[DD-PBE0 on HSE06 geometries] wurtzite ZnO [P63mc], Li_Zn–Na_Zn pair, charge -1, spin 1/2, about C1 symmetry, nucleus: Zn with 4 O at 1.95 to 1.99 Å, 4.7 Å from the atom with the most spin: C_Q(⁶⁷Zn) = -5.57 MHz, Voronoi spin population of the atom = 0.004 electrons